- Sn3ZrSe8 [P-3m1, #164]: r2SCAN+rVV10 mh* (harmonic average over directions) 0.316 mₑ